Task: estimate the r2SCAN result for gallium-doped Hf0.25Zr0.75O2 in the polar Pca2_1 phase, Ga on 12.5% of cation sites with compensating V_O on 3.12% of O sites (σ = 0, Zr21Hf7Ga4O62 SQS (one configuration), monodomain, direction 1 = longest axis, direction 3 = +P defined from the fluorite structure) (remark: not checked against measurements; the polar phase is strongly distorted; uncertain, as one strain is very soft).
Answer: piezoelectric constant d33 -1.9 pm/V, piezoelectric constant d31 -1.5 pm/V, piezoelectric constant d32 -4.1 pm/V, piezoelectric constant d15 -2.6 pm/V and piezoelectric constant d24 13.2 pm/V

Task: estimate the HSE06 result for polar orthorhombic (Pca21) HfO2 with Mg on 3.12% of the cation sites and Mo on 3.12% of the cation sites (stress-free, one quasi-random Hf30MgMoO64 cell, single domain, axis 1 the long one and 3 along the polarization as counted from fluorite) (remark: not checked against measurements).
Answer: piezoelectric constant d33 -2.0 pm/V, piezoelectric constant d31 -8.5 pm/V, piezoelectric constant d32 -1.5 pm/V, piezoelectric constant d15 -5.7 pm/V, piezoelectric constant d24 5.7 pm/V and piezoelectric constant d33,f of a clamped film (along c) -4.11 pm/V

Task: estimate the r2SCAN+rVV10 result for Ge/Sn co-substituted Pca2₁ ZrO2 (Ge on 6.25% of cation sites, Sn on 6.25% of cation sites) (σ = 0, Zr28Ge2Sn2O64 SQS (one configuration), monodomain, direction 1 = longest axis, direction 3 = +P defined from the fluorite structure) (remark: not checked against measurements; uncertain, as one strain is very soft).
Answer: piezoelectric constant d33 -4.7 pm/V, piezoelectric constant d31 -13.1 pm/V, piezoelectric constant d32 -3.2 pm/V, piezoelectric constant d15 -12.8 pm/V and piezoelectric constant d24 11.4 pm/V

Q: What does r2SCAN+rVV10 give for polar o-ZrO2 co-doped with cation-site Y (6.25%) and anion-site Cl (3.12%) (σ = 0, Zr30Y2O62Cl2 SQS (one configuration), monodomain, direction 1 = longest axis, direction 3 = +P defined from the fluorite structure) (remark: not checked against measurements)?
A: The piezoelectric constant d33 is -3.9 pm/V, the piezoelectric constant d31 is -2.3 pm/V, the piezoelectric constant d32 is -3.8 pm/V, the piezoelectric constant d15 is -3.1 pm/V, the piezoelectric constant d24 is 8.2 pm/V and the piezoelectric constant d33,f of a clamped film (along c) is -5.86 pm/V.